At the r²SCAN level, Hf6ThCa2O16 (R-3) shows an energy of formation of -3.75 eV per atom.

At the r²SCAN+U level, CrFe3Ca4O10 (P21/c) shows an energy of formation of -2.54 eV per atom.

At the r²SCAN+rVV10 level, ordered Ge0.5Si0.5S2 (I-4) shows an energy of formation of -0.58 eV per atom.

At the r²SCAN+U level, Mn2Li6O7 (P-1) shows an energy of formation of -2.13 eV per atom.

According to r²SCAN+rVV10, ordered BaTe0.5Se1.5 (Immm) has an energy of formation of -1.58 eV per atom.

According to r²SCAN, MnZn8 (I4/mmm) has an energy of formation of -0.02 eV per atom.

At the r²SCAN level, AlCuEr2 (P4/mmm) shows an energy of formation of -0.37 eV per atom.

At the r²SCAN+rVV10 level, CdSrGeS4 (Ama2) shows an energy of formation of -1.18 eV per atom.

At the r²SCAN level, Cd32O32F (R-3m) (nonmagnetic calculation) shows an energy of formation of -1.24 eV per atom.

At the r²SCAN level, Ni3MnGe2 (P21/m) shows an energy of formation of -0.27 eV per atom.

According to r²SCAN, K6PdGe2 (R-3m) has an energy of formation of -0.07 eV per atom.

According to r²SCAN+U, Cr2Mg28BiCaO32 (C2/m) has an energy of formation of -2.79 eV per atom.